Simulation summary

When an O atom (bonded to H and C; donating an H bond to O) of intact adsorbed EtCOOH on dehydrated amorphous SiO₂ with strained, exposed Si sites and 1.4 free OH/nm² (surface coverage 0.69 nm⁻²) is calculated with r²SCAN ΔSCF on r²SCAN+rVV10 geometries (remark: not checked against measurements; one small patch, and a learned potential made the glass; the surface is metastable, as it has a lower form; at best metastable, as a reacted form is lower), the core-level O 1s binding-energy shift (relative to O bonded to H and C in gaseous EtCOOH) is -0.15 eV, the initial-state part of the O 1s shift (relative to O bonded to H and C in gaseous EtCOOH) is 1.18 eV and the final-state (screening) part of the O 1s shift (relative to O bonded to H and C in gaseous EtCOOH) is -1.33 eV.
We ran r²SCAN ΔSCF on W on In's site next to a vacancy of Zn in InGaZnO4 (P2/m) (Ga and Zn ordered in rows, charge +1, on the In site with 6 O at 2.17 to 2.23 Å, atom: O with 1 W at 1.82 Å and 2 In at 2.24 to 2.28 Å, 1.8 Å from the defect) (remark: such values missed their lab check) and found that its O 1s binding energy shift with respect to the corresponding site in the pristine bulk is 1.04 eV, its ΔE_B(O 1s) relative to the perfect-crystal O site average is 0.81 eV, its O 1s BE shift due to initial-state effects, relative to the same lattice site in the pristine bulk is 1.31 eV and its final-state contribution to the O 1s core-level shift relative to the same site in the perfect crystal is -0.27 eV.